DFT results

According to r2SCAN+rVV10, a polar o-phase (Pca21) ZrO$_{2}$ (100) film with 6 layers of metal ions and vacuum on both sides (polar axis c, 1×2 cell, bare, doped with 1 Nb for Zr and 1 N for O per 51 Å² cell, dopants in the outermost cation layer) (remark: not checked against measurements) has a mean CN_eff(Nb) of 4.0, a ⟨d$_{bond}$⟩ of Nb of 1.905 Å, a mean net atomic charge of Nb from Bader analysis of 2.62 e, an average number of cations bonded to N of 4, a ⟨d$_{bond}$⟩ of N of 2.180 Å and a mean net atomic charge of N from Bader analysis of -1.59 e.